DFT results

Q: What does PBEsol, quasi-harmonic to first order give for TmSb (Fm-3m)?
A: The average linear thermal expansion coefficient from 300 to 1000 K calculated with PBEsol is 10.3 ppm/K, the direction-averaged linear CTE at 300 K from PBEsol is 10.1 ppm/K and the average Grüneisen parameter at 300 K (PBEsol) is 1.40.
Experimentally, TmSb (Fm-3m) has a Grüneisen parameter of -1.4 (single crystal, crystal-field Schottky contribution, below 10 K, not lattice value, thermal expansion).

Q: What does PBEsol, quasi-harmonic to first order give for YPdGe (No. 44)?
A: The average linear thermal expansion coefficient from 300 to 1000 K calculated with PBEsol is 12.1 ppm/K, the direction-averaged linear CTE at 300 K from PBEsol is 11.7 ppm/K, the average Grüneisen parameter at 300 K (PBEsol) is 1.87 and the PBEsol thermal pressure coefficient at 300 K is 3.96 MPa/K.

Task: estimate the PBEsol, quasi-harmonic to first order result for Gd3B2N3 (No. 65).
Answer: average linear thermal expansion coefficient from 300 to 1000 K calculated with PBEsol 9.4 ppm/K, direction-averaged linear CTE at 300 K from PBEsol 8.1 ppm/K, average Grüneisen parameter at 300 K (PBEsol) 1.59 and PBEsol thermal pressure coefficient at 300 K 3.98 MPa/K

Q: What does PBEsol, quasi-harmonic to first order give for ErSi (No. 63)?
A: The average linear thermal expansion coefficient from 300 to 1000 K calculated with PBEsol is 9.7 ppm/K, the direction-averaged linear CTE at 300 K from PBEsol is 9.1 ppm/K and the average Grüneisen parameter at 300 K (PBEsol) is 1.43.

Task: estimate the PBEsol, quasi-harmonic to first order result for ScNb4GaSi3 (No. 4).
Answer: average linear thermal expansion coefficient from 300 to 1000 K calculated with PBEsol 7.5 ppm/K, direction-averaged linear CTE at 300 K from PBEsol 6.8 ppm/K, average Grüneisen parameter at 300 K (PBEsol) 1.52 and PBEsol thermal pressure coefficient at 300 K 3.43 MPa/K

Task: estimate the PBEsol, quasi-harmonic to first order result for Tm2AgIn (No. 123).
Answer: average linear thermal expansion coefficient from 300 to 1000 K calculated with PBEsol 13.4 ppm/K, direction-averaged linear CTE at 300 K from PBEsol 13.2 ppm/K, average Grüneisen parameter at 300 K (PBEsol) 1.63 and PBEsol thermal pressure coefficient at 300 K 2.92 MPa/K

Task: estimate the PBEsol, quasi-harmonic to first order result for ZrOsP (No. 189).
Answer: average linear thermal expansion coefficient from 300 to 1000 K calculated with PBEsol 9.6 ppm/K, direction-averaged linear CTE at 300 K from PBEsol 9.1 ppm/K and average Grüneisen parameter at 300 K (PBEsol) 2.64

Q: What does PBEsol, quasi-harmonic to first order give for Zr5Sb3As (No. 193)?
A: The average linear thermal expansion coefficient from 300 to 1000 K calculated with PBEsol is 10.9 ppm/K, the direction-averaged linear CTE at 300 K from PBEsol is 10.4 ppm/K, the average Grüneisen parameter at 300 K (PBEsol) is 1.95 and the PBEsol thermal pressure coefficient at 300 K is 3.78 MPa/K.

Task: estimate the PBEsol, quasi-harmonic to first order result for Er2AlSi2 (Immm).
Answer: average linear thermal expansion coefficient from 300 to 1000 K calculated with PBEsol 11.2 ppm/K, direction-averaged linear CTE at 300 K from PBEsol 10.4 ppm/K and average Grüneisen parameter at 300 K (PBEsol) 1.52

Task: estimate the PBEsol, quasi-harmonic to first order result for Zr5CuBi3 (No. 193).
Answer: average linear thermal expansion coefficient from 300 to 1000 K calculated with PBEsol 10.7 ppm/K, direction-averaged linear CTE at 300 K from PBEsol 10.2 ppm/K, average Grüneisen parameter at 300 K (PBEsol) 1.84 and PBEsol thermal pressure coefficient at 300 K 3.49 MPa/K

Task: estimate the PBEsol, quasi-harmonic to first order result for YbPdSn (No. 62).
Answer: average linear thermal expansion coefficient from 300 to 1000 K calculated with PBEsol 13.3 ppm/K, direction-averaged linear CTE at 300 K from PBEsol 12.8 ppm/K, average Grüneisen parameter at 300 K (PBEsol) 1.64 and PBEsol thermal pressure coefficient at 300 K 3.20 MPa/K

Task: estimate the PBEsol, quasi-harmonic to first order result for CaAgP (No. 189).
Answer: average linear thermal expansion coefficient from 300 to 1000 K calculated with PBEsol 17.7 ppm/K, direction-averaged linear CTE at 300 K from PBEsol 17.0 ppm/K and average Grüneisen parameter at 300 K (PBEsol) 1.93

Task: estimate the PBEsol, quasi-harmonic to first order result for La2Rh2In (No. 127).
Answer: average linear thermal expansion coefficient from 300 to 1000 K calculated with PBEsol 15.4 ppm/K, direction-averaged linear CTE at 300 K from PBEsol 15.1 ppm/K, average Grüneisen parameter at 300 K (PBEsol) 2.22 and PBEsol thermal pressure coefficient at 300 K 4.08 MPa/K

Q: What does PBEsol, quasi-harmonic to first order give for TbRu2CP (No. 63)?
A: The average linear thermal expansion coefficient from 300 to 1000 K calculated with PBEsol is 7.4 ppm/K, the direction-averaged linear CTE at 300 K from PBEsol is 6.7 ppm/K, the average Grüneisen parameter at 300 K (PBEsol) is 1.71 and the PBEsol thermal pressure coefficient at 300 K is 4.17 MPa/K.

Q: What does PBEsol, quasi-harmonic to first order give for Fe4ZnB4 (No. 115)?
A: The average linear thermal expansion coefficient from 300 to 1000 K calculated with PBEsol is 10.4 ppm/K, the direction-averaged linear CTE at 300 K from PBEsol is 8.9 ppm/K, the average Grüneisen parameter at 300 K (PBEsol) is 1.49 and the PBEsol thermal pressure coefficient at 300 K is 5.56 MPa/K.

Q: What does PBEsol, quasi-harmonic to first order give for Th3P4-type La3Se4?
A: The average linear thermal expansion coefficient from 300 to 1000 K calculated with PBEsol is 15.3 ppm/K, the direction-averaged linear CTE at 300 K from PBEsol is 14.8 ppm/K, the average Grüneisen parameter at 300 K (PBEsol) is 1.99 and the PBEsol thermal pressure coefficient at 300 K is 3.18 MPa/K.

Task: estimate the PBEsol, quasi-harmonic to first order result for DyScCuAg3 (No. 99).
Answer: average linear thermal expansion coefficient from 300 to 1000 K calculated with PBEsol 14.5 ppm/K, direction-averaged linear CTE at 300 K from PBEsol 14.1 ppm/K, average Grüneisen parameter at 300 K (PBEsol) 1.85 and PBEsol thermal pressure coefficient at 300 K 4.07 MPa/K

Q: What does PBEsol, quasi-harmonic to first order give for LiW2O6 (No. 71)?
A: The average linear thermal expansion coefficient from 300 to 1000 K calculated with PBEsol is 14.9 ppm/K, the direction-averaged linear CTE at 300 K from PBEsol is 13.1 ppm/K, the average Grüneisen parameter at 300 K (PBEsol) is 1.58 and the PBEsol thermal pressure coefficient at 300 K is 4.34 MPa/K.

Q: What does PBEsol, quasi-harmonic to first order give for ErBeSi (No. 194)?
A: The average linear thermal expansion coefficient from 300 to 1000 K calculated with PBEsol is 9.8 ppm/K, the direction-averaged linear CTE at 300 K from PBEsol is 8.7 ppm/K, the average Grüneisen parameter at 300 K (PBEsol) is 1.26 and the PBEsol thermal pressure coefficient at 300 K is 2.63 MPa/K.

Task: estimate the PBEsol, quasi-harmonic to first order result for TiMo3B4 (No. 38).
Answer: average linear thermal expansion coefficient from 300 to 1000 K calculated with PBEsol 6.6 ppm/K, direction-averaged linear CTE at 300 K from PBEsol 5.3 ppm/K, average Grüneisen parameter at 300 K (PBEsol) 1.58 and PBEsol thermal pressure coefficient at 300 K 4.72 MPa/K

Task: estimate the PBEsol, quasi-harmonic to first order result for ThCuPO (No. 129).
Answer: average linear thermal expansion coefficient from 300 to 1000 K calculated with PBEsol 10.4 ppm/K, direction-averaged linear CTE at 300 K from PBEsol 9.7 ppm/K and average Grüneisen parameter at 300 K (PBEsol) 1.81

Q: What does PBEsol, quasi-harmonic to first order give for Lu4NiGa12 (Im-3m)?
A: The average linear thermal expansion coefficient from 300 to 1000 K calculated with PBEsol is 16.5 ppm/K, the direction-averaged linear CTE at 300 K from PBEsol is 15.9 ppm/K, the average Grüneisen parameter at 300 K (PBEsol) is 1.79 and the PBEsol thermal pressure coefficient at 300 K is 4.18 MPa/K.

Task: estimate the PBEsol, quasi-harmonic to first order result for RhP3 (Im-3).
Answer: average linear thermal expansion coefficient from 300 to 1000 K calculated with PBEsol 5.8 ppm/K, direction-averaged linear CTE at 300 K from PBEsol 4.9 ppm/K, average Grüneisen parameter at 300 K (PBEsol) 1.13 and PBEsol thermal pressure coefficient at 300 K 2.42 MPa/K